- low-density amorphous structure of InGaZnO4 at 5.24 grams per cubic centimetre, O atom (bonded to 1 In and 2 Ga; 2.66 Å from the defect) at interstitial H (charge -1; as H on metal; nearest metals Ga at 1.6 Å, In at 2.0 Å, Ga at 2.9 Å, Ga at 3.1 Å and Ga at 3.1 Å): r²SCAN (remark: not checked against measurements; a learned potential made the glass; usually not the lowest form at this charge; without the cell's charged background, about 0.2 eV higher per unit of positive charge; with the core hole its sign may differ) initial-state chemical shift of the O 1s binding energy from its mean in the defect-free film 0.08 eV, change in the atom's initial-state O 1s binding energy on introducing the defect -0.15 eV